First-principles data

Q: What does DFT (PBEsol) give for W6V7 [R-3m]?
A: The single-crystal elastic constant C33 is 416.2 GPa, the single-crystal elastic constant C44 is 89.07 GPa, the isotropic Poisson ratio (VRH) is 0.335, the longitudinal wave velocity of the polycrystalline aggregate is 5.463 km s⁻¹, the polycrystalline transverse sound velocity is 2.723 km s⁻¹ and the θ_D^el is 375.1 K.

Q: What does PBEsol+DMFT give for AlFeSi [I4mm]?
A: The highest long-lived on-site d-electron moment in the paramagnetic (PM) phase is 0.622 μB and the highest instantaneous on-site magnetic moment of the d electrons is 1.694 μB.